* the gas-phase dissociative electron attachment e⁻ + Hf(NMe2)3(OEt) → Hf(NMe2)2(OEt)⁻ + NMe2: r2SCAN-D4//ωB97X-D3(BJ) (remark: not checked against measurements) thermodynamic energy threshold E$_{thr}$ at 0 K 3.73 eV
* aqueous-phase [CrCl(H$_{2}$O)$_{5}$]2+, octahedral coordination, spin quartet: ωB97M-V/SMD//B3LYP-D4 with no outer waters energy of the highest occupied molecular orbital -10.667 eV, E(LUMO) (may correspond to a diffuse state) -0.612 eV, continuum-model energy of solvation -977.7 kJ mol⁻¹, dipole moment (origin at the center of mass) 10.46 D
* p(2×2) asymmetric-dimer reconstruction of clean Si(100), Al atom (in C2H6Al; bonded to 2 C, and to 2 Si of the surface) of reacted AlMe3 (split into C2H6Al (on Si) and CH3 (on Si)), adsorption density 0.85 nm⁻²: PBEsol ΔSCF on r2SCAN+rVV10 geometries (remark: not checked against measurements; other products may be lower) Al 2p3/2 core-level shift vs. Al bonded to 3 C in gas-phase Al(CH3)3 -2.05 eV
* Ga$_{2}$O$_{3}$ in the amorphous state, O atom (bonded to 3 Ga; 3.11 Å from the defect) at an O vacancy (charge 0; the missing O was bonded to 3 Ga; nearest metals Ga at 1.1 Å, Ga at 1.7 Å, Ga at 2.6 Å, Ga at 3.1 Å and Ga at 3.5 Å): r2SCAN meta-GGA (remark: such values missed their lab check; a learned potential made the glass; the sign means little, as η is near 1) ¹⁷O C_Q 5.99 MHz, quadrupole asymmetry parameter η 0.94
* 180° domain boundary on (10$\bar{1}$0) in wurtzite GaP, zigzag IDB* between domains of opposite polarity: r2SCAN+rVV10 Ga mean bond length (domain interior) 2.355 angstrom, mean bond length of Ga at the wall 2.349 angstrom, mean bond length of Ga at the moving wall's transition state 2.332 angstrom
* [SnF(H$_{2}$O)$_{3}$]+ in aqueous media, distorted seesaw, singlet: ωB97M-V/SMD//B3LYP-D4 with no outer waters energy of the highest occupied molecular orbital -10.162 eV, E(LUMO) (may correspond to a diffuse state) 0.566 eV, continuum-model energy of solvation -357.5 kJ mol⁻¹, dipole moment (origin at the center of mass) 11.25 D
* H-transfer step from adsorbed CH$_{3}$N(CH$_{2}$)CH$_{2}$O to the Cu(111) surface, CH$_{3}$N(CH$_{2}$)CH$_{2}$O* → CH$_{3}$N(CH$_{2}$)CHO* + H*: optB88-vdW//rev-vdW-DF2 (remark: the same calculation in rev-vdW-DF2 missed its lab check) transition-state energy relative to the adsorbed reactant 0.63 eV
* gaseous TaBr4, 10 Pa in N$_{2}$ carrier gas at 100 Pa: unimolecular rate theory on PBE0-D3(BJ) (remark: the same calculation in ωB97M-V missed its lab check on main-group rates; a ground state's spin is unsure) log10 of the upper limit to the total single-step unimolecular decomposition rate in s⁻¹ at 100 °C -34.2, log10 of the upper limit to the total single-step unimolecular decomposition rate in s⁻¹ at 200 °C -23.6, log10 of the upper limit to the total single-step unimolecular decomposition rate in s⁻¹ at 300 °C -16.9, log10 of the upper limit to the total single-step unimolecular decomposition rate in s⁻¹ at 400 °C -12.3
* a-SiO$_{2}$ (4.1 OH/nm²), reaction O-H* + Ru(EtCp)2 → O-Ru(EtCp)* + EtCpH (Ru(EtCp)2 = bis(ethylcyclopentadienyl)ruthenium) at a full inhibitor layer of (diethylamino)trimethylsilane (bound by SiMe3(NEt2) + H* → SiC3H9* + C4H11N; 2.8 per nm²), surface cell area 1.45 nm²: ωB97M-V//r2SCAN+rVV10 (remark: not checked against measurements; from a constrained structure, not a true saddle; one patch of a glass that a learned potential made; the slab has a lower form) apparent barrier (transition state vs. separated reactants) 5.08 eV, barrier height measured from the adsorbed state 5.83 eV
* α-Al2O3 (space group R-3c), interstitial Li, in the lowest form on its migration path: DFT (PBEsol) (remark: a rival form or path lies close; not checked against measurements) relaxation volume at charge +1, Fermi level at the top of the valence band 4.1 Å³, charge-state +1 relaxation volume, Fermi level pinned to the conduction band edge 12.3 Å³
* (10$\bar{1}$4) surface of NiCl$_{2}$, reaction Ni* + 2 Cl* + NH3(g) → Ni vacancy + NiCl(NH2)(g) + HCl(g) at a top Ni atom (originally bonded to 5 Cl), 1.44 nm² supercell: RPBE//r2SCAN+rVV10 (remark: r2SCAN+rVV10 missed its lab check on which materials etch) overall reaction energy, normalised to the number of atoms removed 2.30 eV
* amorphous Si2N2O with 1.7 NH2, 3.4 OH and 3.4 NH per nm², reaction O-H* + MoOCl4 → O-MoOCl3* + HCl, 1.18 nm² cell: r2SCAN+rVV10 (remark: not checked against measurements; its edge-sharing tetrahedra may be unusually reactive; one patch of a glass that a learned potential made; the adsorbed by-product has given its proton to another atom; the slab has a lower form) energy of the adsorbed products relative to the separated reactants -1.21 eV, product desorption energy 0.74 eV
* Pca2₁ HfO$_{2}$ with 3.12% Ba on cation sites, compensated by vacancies on 1.56% of O sites, on a (001) polar-phase template at -2% epitaxial strain, in its own energetically favored orientation, one Hf$_{31}$BaO$_{63}$ quasirandom configuration: DFT (PBEsol) (remark: not checked against measurements) theoretical E$_{gap}$ (counting any defect levels) 4.0 eV
* fluorinated monoclinic ZrO$_{2}$($\bar{1}$11) surface at a F coverage of 18.0 nm⁻², reaction Zr(OCH3)* + 3 F* → Zr vacancy + ZrF3(OCH3)(g) at a top Zr atom (originally bonded to already come out onto the surface, 6.4 Å from its site, and has 6 F), after surface restructuring, in a cell of 1.33 nm²: r2SCAN+rVV10 (remark: not checked against measurements; includes a rearrangement of the surface; the surface has many rebuilt forms, and lower ones may exist; the surface is metastable, as it has a lower form) E$_{des}$(etch product) 2.90 eV
* Ru(0001)-(2×2) with 0.25 ML of O in hcp sites, F atom (bonded to Hf; one of 2 alike) of intact adsorbed HfF4, adsorption density 0.99 nm⁻²: RPBE ΔSCF on r2SCAN+rVV10 geometries (remark: its lab check passed, but had no case like this) F 1s core-level binding energy relative to E$_{F}$ (calibrated against one experimental peak) 684.24 eV
* tungsten disilicide (WSi$_{2}$) (space group I4/mmm, No. 139), solute Ru atoms, element-rich limits at μ$_{i}$ = μ$_{i}$(pure element) or where a vacancy formation energy reaches zero, other compounds neglected: RPBE on r2SCAN geometries (remark: not checked against measurements; may not be converged with the cell's size; this route is in doubt) equilibrium E$_{a}$ for interstitial diffusion from the ground-state site, W-rich 7.32 eV, equilibrium E$_{a}$ for interstitial diffusion from the ground-state site, Si-rich 8.22 eV
* amorphous 1:3:6 indium-gallium-zinc oxide, O atom (bonded to 1 In, 1 Ga and 1 Zn at 1.83 to 2.09 Å) (the higher in coupling of 2 such), melt-quench model no. 4, without defects: LAK on r2SCAN geometries (remark: such values missed their lab check; a learned potential made the glass) ¹⁷O C_Q 4.98 MHz
* HCHO* → CH$_{2}$* + O* on the Al-terminated Al$_{3}$Ti(110) surface: harmonic transition-state theory on optB88-vdW//rev-vdW-DF2 (remark: the same calculation in rev-vdW-DF2 missed its lab check on barriers) log10 of the forward rate coefficient in s⁻¹ at 200 °C 9.3, log10 of the forward rate coefficient in s⁻¹ at 300 °C 10.0, log10 of the forward rate coefficient in s⁻¹ at 400 °C 10.5, log10(k$_{rev}$/s⁻¹) at 300 °C, per site at unit coverages -7.1, log₁₀ of the surface reaction probability per collision from the gas phase at 300 °C 0.0
* InGaZnO$_{4}$ in the amorphous state, O atom (bonded to 3 In and 1 Ga at 2.04 to 2.38 Å), melt-quench model no. 5, without defects: LAK on r2SCAN geometries (remark: such values missed their lab check; a learned potential made the glass) ¹⁷O C_Q -1.13 MHz
* 2×1 H/Si(001) surface with one Ga atom dimerized with the first atom, reaction H* + H* → H2(g) (recombinative desorption) at neighbouring atoms of two dimers in one row (Si-H and Si-H), H-free Ga, 2.36 nm² cell: HSE06-D3(BJ)//r2SCAN+rVV10 (remark: r2SCAN+rVV10 missed its lab check on barriers) E$_{a}$ 2.27 eV, E$_{a}$,rev (from adsorbed products) 0.05 eV, energetic span of the reaction path, desorption included (largest rise from any state to a later one) 2.30 eV
* cobalt monosilicide (CoSi) (space group P2$_{1}$3, No. 198), unsupported nanowire of diameter 0.55 nm with its axis along [110], made, 14 atoms per unit cell, composition Co$_{7}$Si$_{7}$, T = 300 K, transport along the wire axis: RPBE on rescaled r2SCAN geometries (remark: not checked against measurements; partly reconstructed from the ideal cut) ballistic conductance 1.24 G₀, area-normalized ballistic conductance 0.392 ×10¹⁵ S/m², bulk-normalized ballistic conductance per area 5.19, ratio of electrical conductivity to that of the bulk for a common constant relaxation time 5.47, percentage of ballistic conductance carried by majority-spin electrons 54 %
* elementary step SiH$_{3}$SiH* + * → SiH$_{3}$* + SiH* on Si-terminated Mo$_{3}$Si(110): r2SCAN+rVV10//rev-vdW-DF2 (remark: the same calculation in rev-vdW-DF2 missed its lab check; an adsorbate has partly split) transition-state energy relative to the adsorbed reactant 0.54 eV
* gas-phase dissociative ionization e⁻ + mmp → CH3OCH2C(O)CH3 + CH3⁺ + 2 e⁻, parent molecule: 1-methoxy-2-methyl-2-propoxyl radical: CCSD(T)//ωB97X-D3(BJ) (remark: not checked against measurements) thermodynamic energy threshold E$_{thr}$ at 0 K 9.99 eV
* amorphous In-Zn mixed oxide with a molar In-to-Zn ratio of 1:1, O atom (bonded to 3 In and 1 Zn; 1.57 Å from the defect) at interstitial H (charge +1; as a hydroxyl; nearest metals Zn at 2.4 Å, Zn at 2.6 Å, In at 2.6 Å, In at 2.8 Å and In at 3.0 Å): HSE06 on r2SCAN geometries (remark: such values missed their lab check; a learned potential made the glass) ¹⁷O C_Q 2.53 MHz
* one Cu atom on free-standing pristine monolayer 1T-HfSe2: RPBE on r2SCAN+rVV10 geometries (remark: the same calculation in r2SCAN+rVV10 missed its lab check; may not be converged) saddle-point energy for passing through, measured from the free-atom limit -0.09 eV
* bare NiSi(010), in the setting Pnma, whose b is the shortest axis, surface Si atom (bonded to 4 Ni and Si, and to Ga of the adsorbate; 0.2 Å above the adsorbate-free surface's top heavy atom; one of 2 alike) beside reacted GaCl3 (split into Cl2Ga (on Ni and Si) and Cl (on Si)), coverage 0.89 per nm²: RPBE ΔSCF on r2SCAN+rVV10 geometries (remark: its lab check passed, but had no case like this; the thin slab distorts; the surface is metastable, as it has a lower form; other products may be lower) Si 2p3/2 core-level binding energy relative to E$_{F}$ (calibrated against one experimental peak) 99.01 eV, XPS chemical shift of Si 2p3/2 from the substrate component -0.67 eV
* gas-phase dissociation GaCl2(dmp)⁻ (rearranged) → GaCl(dmp)⁻ + Cl, dmp: 3-dimethylaminopropyl: ωB97M-V//ωB97X-D3(BJ) (remark: not checked against measurements) dissociation energy at 0 K 3.46 eV
* vacant O site in amorphous In–Ga oxide (In:Ga = 1:2): HSE06 hybrid DFT (remark: a learned potential made the glass; not checked against measurements) standard deviation over sites of the lowest single-hop vacancy migration barrier, charge +2 0.47 eV
* La on Ti's site in a stack of monoclinic ZrO2(010) between TiN(001) electrodes with 5.5 more O per nm², in the electrode's outer plane at interface 1, at a site bonded to 5 N + 1 O, 9.2×10¹³ per cm²: HSE06 hybrid DFT (remark: one site in one model; a hybrid's energy for a metal is a doubtful reference; not checked against measurements) formation energy for an electron chemical potential equal to the electrode Fermi level, using double-hcp La and hcp Ti as elemental references 0.92 eV
* solid Ga2(OSiMe3)2Cl4, molecular solid, space group: P21/c, formula units per primitive cell: 2, packing: hypothetical, from the Al analog: r2SCAN-D4//rev-vdW-DF2 (remark: the same calculation in rev-vdW-DF2 missed its lab check on differences between like compounds; melting and decomposition are ignored; this method overstates metal-organics' vapor pressures, on average over tenfold) log10 VP (Pa, 25 °C) 1.0, log10 VP (Pa, 75 °C) 3.3, log10 VP (Pa, 125 °C) 5.1, sublimation temperature at 1 Torr vapor pressure 320 K
* H$_{2}$S adsorbate on Ge(111) with a complete Ge–Cl termination layer, molecular adsorption, coverage 0.80 nm⁻²: ωB97M-V//r2SCAN+rVV10 (remark: not checked against measurements) E$_{ads}$ (negative for stable adsorption) -0.15 eV
* RuAl(110), terrace coverage 9.0 F/nm², etch step *AlF + *F → AlF2(g) (the Al is an adatom, and takes F from the terrace), 1.00 nm² supercell: RPBE//r2SCAN+rVV10 (remark: not checked against measurements; its electronic state is in doubt; r2SCAN+rVV10's magnetism here may be an artefact) E$_{TS}$ − E$_{IS}$ 0.05 eV, reverse activation barrier relative to the adsorbed products 0.39 eV